Simulation summary

| Formula | Case | Functional | Remark | Result |
|---|---|---|---|---|
| wurtzite CoO(0001) with 5.7 bridging OH per nm² (a model of cobalt's native oxide), carrying the product of Mo(CO)6 → Mo(CO)5* + CO | reaction Mo(CO)5* + H2 → Mo(CO)4(H2)* + CO, supercell area 1.40 nm², p_gas = 10 Pa | transition-state theory on HSE06-D3(BJ)//r2SCAN+rVV10 | not checked against measurements; a lower path may exist; the ligand could probably leave far faster unaided | Arrhenius activation energy of the surface reaction starting from the adsorbed state at 250 °C 1.19 eV; log k (base 10, k in s⁻¹) for the surface reaction from the adsorbed state at 250 °C 1.3; base-10 logarithm of the reverse rate coefficient in s⁻¹ at 250 °C 11.6; log10 of the reaction probability at 250 °C -11.3 |
| bare W(110) slab | reaction [C8H20NSi]* + HfCl4 → Cl* + [C8H20NSi]HfCl3* at a full inhibitor layer of (tert-butyl)(dimethylamino)dimethylsilane (bound by SiMe2(tBu)(NMe2) → SiC8H20N* + ½ H2; 2.0 per nm²), 1.48 nm² supercell | r2SCAN+rVV10 | an unconfirmed saddle | partial charge of the reacting W atom at the transition state from Bader analysis 0.23 e; partial charge of the reacting N atom at the transition state from Bader analysis -1.47 e; partial charge of the reacting Hf atom at the transition state from Bader analysis 2.35 e; partial charge of the reacting Cl atom at the transition state from Bader analysis -0.70 e |
| pristine TiN(100) | reaction [C6H9]* + RuO4 → [C6H9]O2RuO2* at a full inhibitor layer of 1-hexyne (bound by BuCCH → C6H9* + ½ H2; 5.6 per nm²), supercell area 1.78 nm², p_gas = 10 Pa | transition-state theory on r2SCAN+rVV10 | not checked against measurements; from a constrained structure, not a true saddle; its electronic state is in doubt; other bonds change too; the adsorbed precursor is ionized, so this holds only at about one per cell; the rate leaves out the wait in a deeper state, so may be far too fast; the top may be a constrained point on the way into the layer; with estimated vibrations | Arrhenius activation energy of the surface reaction starting from the adsorbed state at 250 °C 0.18 eV; log10 of the forward prefactor in s⁻¹ at 250 °C, with the adsorbed state as the initial state 12.1; log k (base 10, k in s⁻¹) for the surface reaction from the adsorbed state at 250 °C 10.4 |
| GaN(0001) with three OH and one H2O per four surface Ga atoms | reaction O-H* + RuO4 → O-RuO3(OH)*, 1.05 nm² supercell | r2SCAN+rVV10 | this method missed its lab check on barriers; a higher saddle may lie on the way; a lower path may exist; other bonds change too; the polar slab has an unscreened field; the slab has a lower form | barrier height measured from the adsorbed state 1.02 eV; transition-state energy referenced to the reactants at infinite separation 0.56 eV |
| bare Ru(0001) slab | reaction HfCp2Me2 → C12H15Hf* + H* (by C-H scission; HfCp2Me2 = bis(cyclopentadienyl)dimethylhafnium) at a full inhibitor layer of butanethiol (bound by BuSH → C4H9S* + ½ H2; 5.7 per nm²), supercell area 1.57 nm², p_gas = 10 Pa | transition-state theory on rev-vdW-DF2//r2SCAN+rVV10 | not checked against measurements; from a constrained structure, not a true saddle; the inhibitors move aside, over an unknown barrier; with estimated vibrations | Arrhenius activation energy of the surface reaction starting from the adsorbed state at 250 °C 5.48 eV; log k (base 10, k in s⁻¹) for the surface reaction from the adsorbed state at 250 °C -42.2; log10 of the reaction probability at 250 °C -56.4 |
| amorphous HfO2 surface with an OH density of 6.7 nm⁻² | reaction O-H* + HfCp(OMe)3 → O-Hf(C5H5)(OMe)2* + MeOH (HfCp(OMe)3 = (cyclopentadienyl)trimethoxohafnium) at a full inhibitor layer of aniline (bound by aniline + OH* → C6H6N* + H2O; 4.2 per nm²), less one molecule per cell,, 1.19 nm² supercell | ωB97M-V//r2SCAN+rVV10 | not checked against measurements; one patch of a glass that a learned potential made | reaction energy to the adsorbed products, relative to the separated reactants -1.96 eV; reaction energy to the fully separated products, referenced to the separated reactants -1.19 eV |
| bare Cu(111) slab | reaction CoCp(CO)2 → Co(C5H5)(CO)* + CO* (CoCp(CO)2 = dicarbonyl(cyclopentadienyl)cobalt) at a full inhibitor layer of butanethiol (bound by BuSH → C4H9S* + ½ H2; 6.1 per nm²), less one molecule per cell,, supercell area 1.48 nm², p_gas = 10 Pa | transition-state theory on rev-vdW-DF2//r2SCAN+rVV10 | not checked against measurements; the product can fall back, so it assumes a further step that takes 1 s; the top may be a constrained point on the way into the layer; with estimated vibrations | log10 of the net rate per site in s⁻¹ at 150 °C, ignoring competing reactions -30.6; log10 of the net rate per site in s⁻¹ at 250 °C, ignoring competing reactions -27.3; log10 of the net rate per site in s⁻¹ at 350 °C, ignoring competing reactions -25.0 |
| β-Si3N4(0001) with 6.0 OH and 6.0 NH per nm², carrying the product of O-H* + Ru(cymene)(chd) → O-Ru(cymene)(chd·H)* | reaction Ru(cymene)(chd·H)* + H2 → RuH(cymene)* + chd·H2, supercell area 1.50 nm², p_gas = 10 Pa | transition-state theory on HSE06-D3(BJ)//r2SCAN+rVV10 | not checked against measurements; a lower path may exist; the saddle may be that of another motion; the slab has a lower form | Arrhenius activation energy of the surface reaction starting from the adsorbed state at 250 °C 0.55 eV; log k (base 10, k in s⁻¹) for the surface reaction from the adsorbed state at 250 °C 7.9; base-10 logarithm of the reverse rate coefficient in s⁻¹ at 250 °C 4.6; log10 of the reaction probability at 250 °C -5.1 |
| bare Mo(110) slab | MoO2Cl2 adsorbed on a full inhibitor layer of tris(dimethylamino)(methyl)silane (bound by SiMe(NMe2)3 → SiC5H15N2* + C2H6N*; 1.3 per nm²), less one molecule per cell,, 1.54 nm² supercell | optB88-vdW//r2SCAN+rVV10 | not checked against measurements | adsorption energy for molecular (undissociated) adsorption, negative if favorable -4.95 eV |
| amorphous WO3 slab with 4.1 OH per nm², standing in for the native oxide on W, on which O-H* + MoO2Br2 → O-MoO2Br* + HBr has taken place | reaction MoO2Br* + H2 → MoHO2* + HBr, 1.46 nm² supercell | r2SCAN+rVV10 | not checked against measurements; one patch of a glass that a learned potential made | barrier height measured from the adsorbed state 1.05 eV; transition-state energy referenced to the reactants at infinite separation 0.94 eV; reaction energy to the adsorbed products, relative to the separated reactants 0.89 eV; reaction energy to the fully separated products, referenced to the separated reactants 1.29 eV; energy cost of desorbing the volatile by-product 0.41 eV |
| native oxide of molybdenum, modeled as amorphous MoO3 with 4.1 OH per nm² | reaction O-H* + Ru(EtCp)2 → O-Ru(EtCp)* + EtCpH (Ru(EtCp)2 = bis(ethylcyclopentadienyl)ruthenium) at a full inhibitor layer of (dimethylamino)trimethylsilane (bound by SiMe3(NMe2) + H* → SiC3H9* + C2H7N; 2.7 per nm²), less one molecule per cell,, supercell area 1.46 nm², p_gas = 10 Pa | transition-state theory on optB88-vdW//r2SCAN+rVV10 | not checked against measurements; a lower path may exist; from a constrained structure, not a true saddle; one patch of a glass that a learned potential made; with estimated vibrations | log10 of the net rate per site in s⁻¹ at 150 °C, ignoring competing reactions -14.3; log10 of the net rate per site in s⁻¹ at 250 °C, ignoring competing reactions -9.7; log10 of the net rate per site in s⁻¹ at 350 °C, ignoring competing reactions -8.3 |
| amorphous Al2O3 surface with an OH density of 7.2 nm⁻² | reaction C8H17S* + H2 → OctSH + H* at a full inhibitor layer of 1-octanethiol (bound by OctSH + OH* → C8H17S* + H2O; 4.5 per nm²), 1.11 nm² supercell | r2SCAN+rVV10 | one patch of a glass that a learned potential made; the slab has a lower form | H–Al bond length of the newly formed bond in the product 1.59 Å |